Computed values

Task: estimate the HSE06 result for Si on As's site next to a vacancy of As in zinc-blende GaAs in F-43m (charge +1, spin 1/2, about Cs symmetry, nucleus: Ga with 4 As at 2.45 to 2.48 Å, 4.03 Å from the atom with the most spin) (remark: this charge is never the stable one; the isotropic part lacks core polarization).
Answer: isotropic ⁶⁹Ga hyperfine coupling a 62.5 MHz and axial ⁶⁹Ga hyperfine coupling b (A∥ = a + 2b) 4.36 MHz

Task: estimate the PBE0-D4//rev-vdW-DF2 result for solid C6H12BNO3 (SMILES C1C[N+]23CCO[B-]2(O1)OCC3) (molecular crystal, space group Pca21, 4 formula units per primitive cell) (remark: the same calculation in rev-vdW-DF2 missed its lab check on differences between like compounds; the molecule's bonding changes as it leaves the crystal).
Answer: static sublimation energy (no vibrations) 112.3 kJ/mol, sublimation enthalpy at 298 K 105.4 kJ/mol and D4 dispersion part of the static sublimation energy 75.7 kJ/mol

Task: estimate the r2SCAN + transition-state theory with a kT/h prefactor result for near-interface regular Si–O bond, a-La<sub>2</sub>O<sub>3</sub> on a-SiO<sub>2</sub> (2.7 Å into the amorphous SiO2 from interface 1, total charge 0, reaction: Si-O + HCl → Si-Cl + H-O) (remark: one path at one site in one model; not checked against measurements).
Answer: log10 of the zero-point-corrected forward rate per second (at 125 °C) -24.2, log10 of the zero-point-corrected forward rate per second (at 400 °C) -8.8, log10 of the zero-point-corrected reverse rate per second (at 125 °C) -29.5 and log10 of the zero-point-corrected reverse rate per second (at 400 °C) -12.0

Q: What does HSE06-D3(BJ)//r2SCAN+rVV10 give for the etch step CH3Cl(g) → CH3 (on 1 As) + Cl (on 1 In) (CH3Cl breaking its C-Cl bond) on unpassivated InAs(110) surface (1.57 nm² cell) (remark: its k-points omit Γ, so the gap may be too wide)?
A: The computed gap of the thin slab with its surface states (before the step) is 1.99 eV, the highest occupied level of the slab (before the step, relative to vacuum) is -5.54 eV, the lowest unoccupied level of the slab (before the step, relative to vacuum) is -3.55 eV, the computed gap of the thin slab with its surface states (at the transition state) is 2.01 eV and the computed gap of the thin slab with its surface states (with the products adsorbed) is 1.99 eV.

Task: estimate the PBEsol result for Sn/Pt(111) (single adatom) (remark: the same calculation in r2SCAN+rVV10 missed its lab check on barriers).
Answer: hopping diffusion barrier in the easiest direction 0.177 eV

Q: What does r2SCAN give for an O atom (bonded to 2 In and 2 Ga; to 2 In and 1 Ga without the defect; 3.87 Å from the defect) at an O vacancy (charge +2; the missing O was bonded to 3 In and 1 Ga; nearest metals In at 2.1 Å, In at 2.2 Å, In at 2.6 Å, Ga at 2.6 Å and In at 3.6 Å) in amorphous In-Ga oxide (In:Ga = 3:1) (remark: not checked against measurements; a learned potential made the glass; without the cell's charged background, about 0.2 eV higher per unit of positive charge; with the core hole its sign may differ)?
A: The initial-state O 1s binding-energy shift (relative to its element's mean in the defect-free film) is 0.03 eV and the initial-state O 1s binding-energy shift (relative to the same atom without the defect) is 0.25 eV.

Task: estimate the HSE06 on r2SCAN geometries result for a Zn atom (neighbours O at 1.77 and 1.80 Å; nearest metal Zn at 2.86 Å; 2.45 Å from the defect) at an O vacancy (charge +2; the missing O was bonded to 1 Ga and 2 Zn; nearest metals Ga at 1.8 Å, Zn at 2.1 Å, Zn at 2.5 Å, Zn at 3.2 Å and Zn at 3.6 Å) in gallium zinc oxide (amorphous, 1 Ga per 5 Zn) (remark: such values missed their lab check; a learned potential made the glass).
Answer: quadrupole coupling C_Q of ⁶⁷Zn -65.6 MHz and field-gradient asymmetry η 0.15

Task: estimate the transition-state theory on HSE06-D3(BJ)//r2SCAN+rVV10 result for the reaction Sb(CH3)3(g) → Sb(CH3)2* + CH3* (dissociative adsorption) at neighbouring atoms of two dimers in one row (bare Si and bare Si) on hydrogen-passivated (2×1) reconstruction of the silicon (001) surface, outside the reaction site (2.36 nm² cell) (remark: r2SCAN+rVV10 missed its lab check on barriers).
Answer: log10 of the rate constant of crossing the barrier in s⁻¹ (from the adsorbed state, 400 °C) 1.7, log10 of the rate constant of crossing the barrier in s⁻¹ (from the adsorbed state, 600 °C) 4.2, log10 of the rate constant of crossing the barrier in s⁻¹ (from the adsorbed state, 800 °C) 5.8 and log10 of the rate constant of crossing the barrier in s⁻¹ (from the adsorbed state, 1000 °C) 6.9

Q: What does r2SCAN give for an O atom (bonded to 2 In and 2 Zn; 3.30 Å from the defect) at an O vacancy (charge 0; the missing O was bonded to 3 In; nearest metals In at 1.3 Å, In at 1.7 Å, In at 3.4 Å, Zn at 3.5 Å and In at 3.5 Å) in indium zinc oxide (amorphous, 2 In per 1 Zn) (remark: not checked against measurements; a learned potential made the glass; the structure isn't a minimum in HSE06; it may ionize in a larger cell; includes a lasting rearrangement of the glass; with the core hole its sign may differ)?
A: The initial-state O 1s binding-energy shift (relative to its element's mean in the defect-free film) is 0.17 eV and the initial-state O 1s binding-energy shift (relative to the same atom without the defect) is -0.12 eV.

Q: What does HISS give for N on O's site near the interface of amorphous SiO2 on amorphous InGaZnO4 (3.0 Å into the amorphous InGaZnO4 from interface 1, at a site bonded to 1 Ga + 1 In + 2 Zn) (remark: one site in one model; shallow levels aren't counted; includes a wider rearrangement of the stack; a more oxidized form may be more stable)?
A: The stable charge with the Fermi level at the VBM of amorphous InGaZnO4 is 5 e and the stable charge with the Fermi level at the CBM of amorphous InGaZnO4 is -1 e.

Task: estimate the r2SCAN result for a Zn atom (bonded to 4 O; 3.93 Å from the defect) at interstitial H (charge +1; as a hydroxyl; nearest metals In at 2.4 Å, In at 2.4 Å, Ga at 2.4 Å, Zn at 2.6 Å and Zn at 3.2 Å) in amorphous In-Ga-Zn-O (In:Ga:Zn = 3:1:2) (remark: such values missed their lab check; a learned potential made the glass).
Answer: quadrupole coupling C_Q of ⁶⁷Zn -16.1 MHz and field-gradient asymmetry η 0.56

Task: estimate the r2SCAN result for the vacancy–Si complex (v<sub>In</sub>–Si<sub>Ga</sub>) in ZnGaInO<sub>4</sub> in #10 (with its cations ordered, on the In site with 6 O neighbours at a mean 2.19 Å, net spin 2 μB at charge +2 and 1 μB at charge +1) (remark: the same atoms are lower as another defect; one vibration describes it poorly; from an extrapolated curve; such values missed their lab check).
Answer: Huang Rhys factor (charge +2, from the geometry of charge +1) 21

Task: estimate the DD-PBE0 on HSE06 geometries result for the F–Ca complex (F<sub>N</sub>–Ca<sub>Ga</sub>) in alpha-GaN (charge 0, spin 1/2, about C1 symmetry, nucleus: Ca with 1 F at 2.18 Å and 3 N at 2.21 to 2.24 Å, part of the defect, 3.12 Å from the atom with the most spin) (remark: this charge is never the stable one).
Answer: quadrupole coupling eQVzz/h of ⁴³Ca -1.88 MHz and net spin on the atom (in its Voronoi cell) 0.077 electrons

Q: What does PBEsol on rescaled r2SCAN geometries give for cleavage on the (11-20) plane of Ti2AlC in P63/mmc (MAX-phase structure, cut between atomic planes 1.53 Å apart, with Ti, Al and C outermost on both sides) (remark: not checked against measurements)?
A: The rigid work of separation (both faces together, unrelaxed) is 5.74 J/m² and the peak traction (in rigid separation, estimated at r2SCAN's peak opening) is 36.4 GPa.

Task: estimate the r2SCAN result for an O atom (bonded to 3 In; to 2 In and 1 Zn without the defect; 3.43 Å from the defect) at an O vacancy (charge +2; the missing O was bonded to 4 In; nearest metals In at 1.8 Å, In at 2.4 Å, In at 2.9 Å, In at 3.0 Å and Zn at 3.2 Å) in indium zinc oxide (amorphous, 5 In per 1 Zn) (remark: such values missed their lab check; a learned potential made the glass).
Answer: quadrupole coupling C_Q of ¹⁷O 3.78 MHz and field-gradient asymmetry η 0.78

Q: What does rev-vdW-DF2 give for Zr(cyclo[C(CH3)CHCCHCH])(CH3O)(MeCp)(CH3) adsorbed on Al-terminated D023-ZrAl3(110) (remark: this method missed its lab check)?
A: The formation energy (against Zr(s), CH4(g), H2O(g) and H2(g)) is 9.78 eV.